Computed values

WC gives LaLuO3 [P3m1, no. 156] ((0001) in-plane biaxial strain of +1%) a V/N of 14 Å3/atom.